First-principles data

r2SCAN+rVV10 gives a surface O atom (bonded to H and Si, and to Si of the adsorbate; donating an H bond to O; 0.3 Å below the adsorbate-free surface's top heavy atom) beside intact adsorbed SiH2 on α-cristobalite SiO2(101) with 4.9 single silanols per nm² (coverage 0.61 per nm²) (remark: at best metastable, as a reacted form is lower) an O–H bond length of 0.98 Å, an O–Si bond length of 1.69 Å, a surface–adsorbate O–Si bond length of 1.97 Å and a H···O distance as donor D in D–H···O of 2.16 Å.